Computed values

Crystal & Space group & Case & Theory & Remark & Result \\
\hline
pristine Ir(111) slab & - & gain peak (mostly the C-H stretch of CH bonded to two C and Ru) in the infrared difference spectrum (after less before, reacting groups only, field normal to the surface, 20 cm-1 line width) of the step RuCp2 → Ru(C5H5)* + C5H5*, computational cell 1.0 nm² in area & r²SCAN+rVV10 & such values missed their lab check in r2SCAN+rVV10; the product may have lower forms & harmonic wavenumber 3238 cm-1 \\
reaction MoCp2Cl2* → MoCpCl2* + (Cp)* on Mo(110) precovered with 5.7 CH3 per nm² & - & slab area 1.75 × 10⁻¹⁴ cm² per cell & harmonic transition-state theory on RPBE//rev-vdW-DF2 & an adsorbed state may be short-lived; no saddle, and the path may rise further; may be too fast, as any rise to the separated fragments isn't counted; the reactant is unbound in this method, so this means little & log10 of the forward rate constant in s⁻¹ (200 °C) 11.2; log10 of the forward rate constant in s⁻¹ (300 °C) 11.6; log10 of the forward rate constant in s⁻¹ (400 °C) 11.9 \\
N on Si's site with added H near the interface of nitrided SiO2 on Si(001) & - & 4.2 angstroms inside the silicon from interface 1 & r2SCAN meta-GGA & one site in one model; not checked against measurements & passivation reaction energy (negative if exothermic) exchanging atoms with H2 molecules (Fermi level at mid-gap of Si) -0.85 eV \\
molybdenum disilicide (MoSi₂) & I4/mmm & freestanding (101) thin film (t = 1.19 nm), 12 atomic layers thick, terminated on each side by Si 0.99 Å above the next Mo plane before relaxation, ordered top-side F adsorption at 7.4×10¹⁴ atoms/cm² & r2SCAN meta-GGA & - & height of F above the film's highest atom 1.20 Å; shortest distance from adsorbed F to Si 1.67 Å \\
4H-SiC & P63mc & C on Si's site next to S on C's site, in its lowest form at each charge & r2SCAN meta-GGA & not checked against measurements & transition level above valence band (+1/0) 1.94 eV; pressure coefficient of the transition level's height above the valence band (+1/0) -1 meV/GPa; pressure coefficient of the transition level's depth below the conduction band (+1/0) 3 meV/GPa \\
gas-phase dissociative ionization e⁻ + Mg(OH)(dmap) → Mg(OH) + dmap⁺ (rearranged) + 2 e⁻ & - & dmap: 1-dimethylamino-2-propoxo & ωB97M-V//ωB97X-D3(BJ) & not checked against measurements & thermochemical threshold energy at 0 K 9.21 eV \\
Cl-treated α-Al₂O₃(0001) with 5.1 terminal Cl and 5.1 μ-OH per nm² & - & reaction O-H* + SiH(NMe2)3 → O-SiH(NMe2)2* + HNMe2 (first ligand exchange), slab model with a 1.37 nm² lateral cell & HSE06-D3(BJ)//r²SCAN+rVV10 & r2SCAN+rVV10 missed its lab check on barriers & activation barrier (from an intermediate) 2.88 eV; transition-state energy (relative to the separated reactants) 0.84 eV; reverse barrier (from an intermediate) 2.34 eV \\
gaseous SbH2F & - & name: fluorodihydridoantimony & G0W0@ωB97X-D3(BJ)//ωB97X-D3(BJ) & - & binding energy of occupied level 1 (counted from the highest, with levels of like energy grouped) 10.4 eV \\
cubic diamond (carbon) & - & Ag at a substitutional site, charge -1, spin 1, about C3v symmetry, nucleus: C with 4 C at 1.54 to 1.57 Å, 2.93 Å from the atom with the most spin, mean of 6 alike & HSE06 hybrid DFT & - & principal ¹³C hyperfine value (smallest in size) 3.43 MHz; principal ¹³C hyperfine value (middle in size) 3.64 MHz; principal ¹³C hyperfine value (largest in size) 5.41 MHz; core-polarization part of the isotropic ¹³C hyperfine coupling -0.46 MHz \\
the reaction SiF4* → SiF3* + F* on Ru/Si-terminated CsCl-type RuSi(110) precovered with 14.4 Si per nm² & - & 0.97 nm² cell & r²SCAN+rVV10//rev-vdW-DF2 & the same calculation in rev-vdW-DF2 missed its lab check on clean surfaces' barriers; the surface itself rearranges & reverse activation barrier from the separately adsorbed products 1.11 eV \\
low-cristobalite SiO₂(101) (single-silanol coverage: 4.9 nm⁻²) & - & band of the O-H stretch of weakly hydrogen-bonded OH bonded to Si (2 modes per cell) at the reacting site after the step O-HfCl3* + O → O-HfOCl2* + Cl (earlier: HfCl4 binds at O-H and loses Cl as HCl), computational cell 1.6 nm² in area & r²SCAN+rVV10 & not checked against measurements; the product may have lower forms & infrared intensity (per cell, field normal to the surface) 23 km/mol \\
ditantalum nitride (Ta₂N) & P-31m & He interstitial defect, alternative low-energy configuration, He coordinated to 4 Ta and 3 N, 1.44 Å from the closest Ta site of the defect-free lattice & r2SCAN meta-GGA & - & Bader charge of He -0.14 e; Bader volume of He 3.9 Å³ \\
interstitial chlorine in an m-HfO₂(001) stack contacted on both sides by Ti₃AlC(001) electrodes & - & interface #1, 1.9 Å from the electrode's outermost atomic layer, 7.5×10¹³/cm² & LAK & one site in one model; not checked against measurements & formation energy at the electrode's Fermi level (against Cl2 molecules) -0.99 eV \\
initial complex formed between Sc(NH₂)₂Cl and NH₃ in the gas phase before protolytic cleavage to Sc(NH₂)₃ and HCl & - & singlet state & ωB97X-D3(BJ) & - & entropy at 298 K and 1 bar relative to the separated reactants -125.7 J/(mol K); total Hirshfeld charge on the first reactant's atoms -0.28 e \\
gaseous BCl2(hfac) & - & name: dichloro(hexafluoroacetylacetonato)borane & binary-encounter-Bethe (BEB) theory on Hartree-Fock orbitals with an ωB97M-V threshold & not checked against measurements & electron energy at the peak of the ionization cross section 100 eV \\
protolytic elimination of HBr from BHBr₂ + H₂ to form BH₂Br in the gas phase & - & - & r²SCAN-D4//ωB97X-D3(BJ) & - & reaction enthalpy at 298 K 73.0 kJ/mol \\